Q: What does DD-PBE0 on HSE06 geometries give for Ga_{Hf}–N_{O} in HZO in Pc (polar orthorhombic phase, Hf and Zr in alternate (001) planes, charge +3, spin 1/2, on the O site with 1 Hf and 2 Zr at a mean 2.11 Å, about C1 symmetry, nucleus: Hf with 7 O at 2.09 to 2.27 Å, 2.98 Å from the atom with the most spin) (remark: the isotropic part lacks core polarization)?
A: The ¹⁷⁷Hf Fermi contact hyperfine interaction is 20.7 MHz and the ¹⁷⁷Hf anisotropic hyperfine parameter b (A∥ = a + 2b) is 1.89 MHz.